AlYH6 in R-3m, #166 by HSE => magnetic moment 0.0 μB per atom
BeNbC in P-6m2, #187 by r²SCAN => magnetic moment 0.0 μB per atom
BeLiAs in R3m, #160 by r²SCAN => magnetic moment 0.0 μB per atom
BaAgSF in P4/nmm, #129 by HSE => magnetic moment 0.0 μB per atom
Mn2PaP2 in Pnma, #62 by GGA-PBE => magnetic moment 0.0 μB per atom
Fe2Pd3Pt3 in Pmmm by GGA-PBE => magnetic moment 0.0 μB per atom
MgF2·4H2O in C2/m by r2SCAN+D3 => magnetic moment 0.0 μB per atom
BeLiBO3 in C2221, #20 by r²SCAN => magnetic moment 0.0 μB per atom
SnIrPa in F-43m, #216 by r2SCAN+rVV10 => magnetic moment 0.0 μB per atom
Tm2S3 in Pnma, #62 by HSE (remark: 4f moments left out) => magnetic moment 0.0 μB per atom
TiHg2RbF6 in P312, #149 by r2SCAN+U => magnetic moment 0.0 μB per atom
EuTe in P63/mmc, #194 by GGA-PBE => magnetic moment 3.5 μB per atom